Simulation summary

Crystal, Symmetry, Method, Conduction-band effective mass [m_e]
Mg(HF)2(AsF6)2, P-1, r2SCAN+rVV10, 0.97
NaO2, Pbca, r2SCAN, 2.60
Cs2BaZnF6, Fm-3m, r2SCAN, 0.45
CsTlCuCl6, C2, r2SCAN+rVV10, 10.00
FeOF, I4_1/a, r2SCAN+U, 6.10
VB4O7, Cmcm, r2SCAN+U, 12.00
Zr2ON2, Cc, r2SCAN, 1.50
Sr2CoH5, I4mm, r2SCAN, 1.60